DFT results

When surface decomposition of SiF3I* to SiF3* + I* on the Si termination of NbSi2(10-12) is calculated with RPBE//rev-vdW-DF2, the energy of the transition state relative to the gas-phase reactant is 0.50 eV.
When an isolated neutral H–O atom pair (collision: head-on, energy: CM frame, electronic state: lowest found) is calculated with scalar-relativistic LDA (remark: not checked against measurements), the distance of closest approach (at 1 eV) is 0.647 Å, the distance of closest approach (at 3 eV) is 0.616 Å, the distance of closest approach (at 10 eV) is 0.542 Å, the distance of closest approach (at 30 eV) is 0.4357 Å, the distance of closest approach (at 100 eV) is 0.2949 Å and the distance of closest approach (at 300 eV) is 0.1718 Å.
When an O atom (bonded to 2 In and 1 Ga at 1.82 to 2.12 Å) (the higher in coupling of 2 such) in amorphous In-Ga-Zn oxide (In:Ga:Zn = 3:2:1) (defect-free, quenched sample 1) is calculated with r2SCAN with semicore states (remark: such values missed their lab check; a learned potential made the glass), the quadrupole coupling C_Q of ¹⁷O is 5.49 MHz.
We ran r2SCAN with HSE06 band edges + a polaron self-interaction correction on Gd on the Hf site (Gd_Hf) in monoclinic HfO2 (remark: a charge may not be stable; this method missed its lab check on levels) and found that its zero phonon line (electron capture at charge 0) is 4.95 eV, its relaxation energy (electron capture at charge 0) is 1.03 eV, its mean phonon energy (electron capture at charge 0) is 49 meV, its lower bound on the Huang Rhys factor (electron capture at charge 0) is 21.1, its classical barrier to nonradiative capture (electron capture at charge 0) is 3.74 eV and its emission width at 300 K (electron capture at charge 0) is 0.61 eV.
When an ordered monolayer of the alcohol C12H26O (R-OH → RO* + H*, R = dodecyl, H* on a surface anion) on bare α-Al2O3(0001) (5.11 molecules per nm², 1 per cell) is calculated with rev-vdW-DF2 (remark: this kind of calculation missed its lab check), the monolayer thickness (from the uncoated surface's top atom to the molecules', not counting H) is 15.3 Å.
When an In atom (bonded to 5 O at 2.06 to 2.20 Å) in low-density amorphous InGaZnO4 (5.24 g/cm³) (melt-quench model no. 4, without defects) is calculated with r2SCAN with semicore states (remark: such values missed their lab check, which had only other elements; a learned potential made the glass; the sign means little, as η is near 1), the quadrupole coupling C_Q of ¹¹⁵In is 169 MHz.
We ran LDA on r2SCAN geometries on the (10-10) Holt-type IDB in AsIn (space group P63mc) (translated along the interface relative to the ideal geometry) (remark: not checked against measurements) and found that its fault energy is 358 mJ/m².
When the gas-phase dissociative electron attachment e⁻ + FeCp(CO)2 → Fe(CO)2 + Cp⁻ is calculated with PBE0-D3(BJ)//ωB97X-D3(BJ) (remark: not checked against measurements), the thermochemical threshold energy at 0 K is 2.10 eV.
We ran r2SCAN with half a core hole on an O atom (of a hydroxyl; neighbours In at 2.16 Å (which has 6 O), In at 2.16 Å (6 O), Zn at 2.39 Å (5 O); H at 0.985 Å; 0.98 Å from the defect) at interstitial H (charge +1; as a hydroxyl; nearest metals Zn at 2.2 Å, In at 2.5 Å, In at 2.6 Å, In at 2.7 Å and In at 2.9 Å) in amorphous In-Ga-Zn oxide (In:Ga:Zn = 10:1:1) (remark: such values missed their lab check; a learned potential made the glass) and found that its shift of the onset of the O K-edge absorption (relative to the same atom without the defect) is 2.51 eV and its shift of the centroid of the O K-edge absorption (relative to the same atom without the defect) is 1.53 eV.
When the hcp Ru (10-11)[1-210] symmetrical tilt grain boundary containing C (interstitial site, solute coverage 1.52 atoms/nm²) is calculated with PBEsol + Landauer transport (remark: the same calculation in r2SCAN missed its lab check on pure metals' clean boundaries; may not be converged), the specific resistance added to the clean boundary's is 0.122 fΩ m², the specific resistance is 0.406 fΩ m², the mean electron reflection probability is 39.6 % and the Landauer conductance per area is 0.9761 ×10¹⁵ S/m².
When a free-standing (101) film of 8 cation layers cut from polar orthorhombic (Pca21) ZrO2 (polar axis c, with 4 H2O taken up on each face and 1 × (H⁺ taken off on the positive face and H⁺ added on the negative face) per 37 Å² cell) is calculated with r2SCAN+rVV10 (remark: not checked against measurements; some molecules are loosely bound and turn easily; sensitive to the arrangement of H; the k-mesh can miss a band edge), the ionisation energy (polarization's positive face) is 6.20 eV, the ionisation energy (polarization's negative face) is 4.91 eV, the electron affinity (polarization's positive face) is 2.14 eV, the electron affinity (polarization's negative face) is 0.84 eV and the computed band gap (counting any surface states) is 4.1 eV.
We ran ωB97M-V/C-PCM//B3LYP-D4 with no outer waters on the ligand exchange [Co(H2O)6]³⁺ + F⁻ → [CoF(H2O)5]²⁺ + H2O in water (remark: the same calculation in ωB97M-V/SMD missed its lab check) and found that its log10 of the binding constant at 25 °C is 30.1.
When a Cl atom (bonded to Mo, and to 2 W of the surface) of intact adsorbed MoO2Cl2 on clean W(110) (areal coverage of 0.88 per square nanometer) is calculated with r2SCAN ΔSCF on r2SCAN+rVV10 geometries (remark: its lab check passed, but had no case like this; partly dissociated, with a bond stretched by over 18%; at best metastable, as a reacted form is lower), the core-level Cl 2p3/2 binding energy (from the Fermi level, calibrated to one measured line) is 199.05 eV.
When a single Co adatom at a close-packed step on the Cu(100) surface is calculated with transition-state theory on r2SCAN+rVV10 (remark: this method missed its lab check on barriers), the rate per path of hopping on the terrace (25 °C) is 84 s⁻¹, the rate per path of hopping on the terrace (100 °C) is 12000 s⁻¹, the rate per path of hopping on the terrace (250 °C) is 3.2e+06 s⁻¹ and the rate per path of hopping on the terrace (400 °C) is 7.1e+07 s⁻¹.
We ran HSE06 at r2SCAN's lattice on a pair made of P on the Si site and P on the Si site (P_Si–P_Si) in beta-N4Si3 (charge 0, Cs symmetry, local vibrational mode: the 3rd highest of 4, in a phonon gap) (remark: its lab check passed, but had no case like this) and found that its harmonic wavenumber is 817 cm-1.
We ran ωB97M-V/SMD//B3LYP-D4 on the aqueous cleavage of the Si-N bond of SiF3-NHSiH3 (a cluster model of silicon nitride) by acid hydrolysis with H3O⁺ (3 further explicit waters, etchant at 1 mol/L, associative path) (remark: this method missed its lab check; a structure keeps a stray imaginary mode; probably too high, as the hydronium must stay beside the bond) and found that its Gibbs energy of the second intermediate relative to the separated reactants (adduct, 25 °C) is 5.4 kJ/mol.
We ran r2SCAN on H migration by the interstitial mechanism in Pt (space group Fm-3m) (at the highest saddle for diffusion in three dimensions, H next to 6 Pt) (remark: run without spin, though r2SCAN would give the crystal moments; rough, from a coarse k-mesh) and found that its relaxation volume is 3.6 Å³.
When SiH3OC(CH3)(CHC(CH3)(O))* → SiH2OC(CH3)(CHC(CH3)(O))* + H* on the Ru/Si-terminated (110) surface of CsCl-type RuSi is calculated with optB88-vdW//rev-vdW-DF2 (remark: the same calculation in rev-vdW-DF2 missed its lab check; it probably has a faster way to split), the energy of the transition state relative to the gas-phase reactant is -1.79 eV.
We ran r2SCAN+rVV10//rev-vdW-DF2 on the reaction Rh(cod)* → Rh(cyclo[CCH2CH2CHCHCH2CH2CH])* + H* on Rh(211) (cod: 1,5-cyclooctadiene) (remark: this method puts whole depositions too far uphill; the slab's lower magnetic state isn't used) and found that its reaction energy (each species adsorbed separately) is -0.29 eV.
When an excess Cu atom in non-crystalline Ge2As3Se5 (charge state q = +1, arithmetic mean over cells) is calculated with r2SCAN+rVV10 on r2SCAN geometries (remark: not checked against measurements; a learned potential made the glass; the guest binds to a flaw of the glass in some cells), the barrier to migrate 10 Å from its lowest site is 0.92 eV.
When the gas-phase reaction CoCp(CO)(NH3) → CoCp(CO) + NH3 is calculated with a collision-limit estimate on r2SCAN-D4//PBE0-D3(BJ) (remark: not checked against measurements; a ground state's spin is unsure), the log10 of an upper bound on the high-pressure rate constant in s⁻¹ (200 °C) is 10.7, the log10 of an upper bound on the high-pressure rate constant in s⁻¹ (300 °C) is 11.7 and the log10 of an upper bound on the high-pressure rate constant in s⁻¹ (400 °C) is 12.3.
When cleavage of the Co(SiCl3)(CO)3–CO bond in gas-phase Co(SiCl3)(CO)4 is calculated with ωB97M-V//ωB97X-D3(BJ) (remark: not checked against measurements), the bond dissociation energy at 0 K is 1.41 eV.
We ran r2SCAN+rVV10//rev-vdW-DF2 on bond scission in SiI2N(CH3)2* yielding SiIN(CH3)2* + I* on Si-terminated TiSi(210) (axes chosen so that b < c < a) (remark: not checked against measurements) and found that its reaction energy (each species adsorbed separately) is -0.24 eV.
We ran LDA on wurtzite-structure AlN containing 16.7 at.% calcium and 16.7 at.% titanium relative to total cations ((0001) thin film under 0% biaxial strain, one quasirandom Al32Ca8Ti8N48 supercell) (remark: not checked against measurements) and found that its static permittivity perpendicular to c (at fixed strain) is 10.64 and its static permittivity along c (at fixed strain) is 13.15.